DFT results

We ran r2SCAN with a full core hole on the O atom (of those within 4 Å) whose 1s level changes most at an O vacancy (charge +2) in amorphous In-Ga-Zn oxide (In:Ga:Zn = 5:1:6) (remark: such values missed their lab check; a learned potential made the glass; some sites aren't minima in HSE06; some sites include a lasting rearrangement of the glass) and found that its ⟨ΔE_centroid⟩ (O K-edge XAS, same atom with defect minus without, mean over 28 sites) is -0.10 eV, its shift in the center of gravity of the O K-edge absorption spectrum relative to the same atom in the defect-free structure, lowest value among 28 sites is -0.62 eV, its maximum signed shift among 28 sites of the O K-edge NEXAFS centroid from that of the same atom in the defect-free cell is 0.37 eV, its variability (1 SD) of the shift in the intensity-weighted mean energy of the O K-edge absorption across 28 sites is 0.25 eV, its O K-edge XAS center-of-mass shift vs. the same atom with no defect (avg. of the 3 sites with 2 O–In and 1 O–Zn bonds) is -0.17 eV and its per-atom defect-induced shift of the O K-edge centroid, averaged over the 3 O sites coordinated by 4 In is -0.04 eV.

When the O atom (of those within 4 Å) whose 1s level changes most at an O vacancy (charge 0) in amorphous gallium-zinc oxide (1:5 Ga:Zn) is calculated with r2SCAN with half a core hole (remark: such values missed their lab check; a learned potential made the glass; some sites include a lasting rearrangement of the glass), the ⟨ΔE_centroid⟩ (O K-edge XAS, same atom with defect minus without, mean over 28 sites) is -0.04 eV, the shift in the center of gravity of the O K-edge absorption spectrum relative to the same atom in the defect-free structure, lowest value among 28 sites is -0.43 eV, the maximum signed shift among 28 sites of the O K-edge NEXAFS centroid from that of the same atom in the defect-free cell is 0.28 eV, the variability (1 SD) of the shift in the intensity-weighted mean energy of the O K-edge absorption across 28 sites is 0.17 eV, the O K-edge XAS center-of-mass shift vs. the same atom with no defect (avg. of the 8 sites with 1 O–Ga and 2 O–Zn bonds) is 0.04 eV and the O K-edge XAS center-of-mass shift vs. the same atom with no defect (avg. of the 6 sites with 1 O–Ga and 3 O–Zn bonds) is -0.21 eV.

We ran LAK with a full core hole on r2SCAN geometries on a hydroxyl's O at interstitial H (charge +1) in a-In–Ga–Zn–O with cation ratio In:Ga:Zn = 2:3:1 (remark: such values missed their lab check; a learned potential made the glass; some sites aren't minima in HSE06; some sites include a lasting rearrangement of the glass) and found that its ⟨ΔE_centroid⟩ (O K-edge XAS, same atom with defect minus without, mean over 34 sites) is 0.95 eV, its shift in the center of gravity of the O K-edge absorption spectrum relative to the same atom in the defect-free structure, lowest value among 34 sites is 0.44 eV, its maximum signed shift among 34 sites of the O K-edge NEXAFS centroid from that of the same atom in the defect-free cell is 1.65 eV, its variability (1 SD) of the shift in the intensity-weighted mean energy of the O K-edge absorption across 34 sites is 0.29 eV, its per-atom defect-induced shift of the O K-edge centroid, averaged over the 4 O sites coordinated by 2 Ga is 0.92 eV and its O K-edge XAS center-of-mass shift vs. the same atom with no defect (avg. of the 3 sites with 2 O–In and 1 O–Zn bonds) is 1.14 eV.

We ran r2SCAN with a full core hole on the O atom (of those within 4 Å) whose 1s level changes most at an O vacancy (charge +2) in amorphous indium-zinc oxide (5:1 In:Zn) (remark: such values missed their lab check; a learned potential made the glass; some sites aren't minima in HSE06; some sites include a lasting rearrangement of the glass) and found that its ⟨ΔE_centroid⟩ (O K-edge XAS, same atom with defect minus without, mean over 34 sites) is -0.07 eV, its shift in the center of gravity of the O K-edge absorption spectrum relative to the same atom in the defect-free structure, lowest value among 34 sites is -0.77 eV, its maximum signed shift among 34 sites of the O K-edge NEXAFS centroid from that of the same atom in the defect-free cell is 0.81 eV, its variability (1 SD) of the shift in the intensity-weighted mean energy of the O K-edge absorption across 34 sites is 0.34 eV, its O K-edge XAS center-of-mass shift vs. the same atom with no defect (avg. of the 4 sites with 2 O–In and 1 O–Zn bonds) is -0.06 eV and its per-atom defect-induced shift of the O K-edge centroid, averaged over the 7 O sites coordinated by 3 In is 0.06 eV.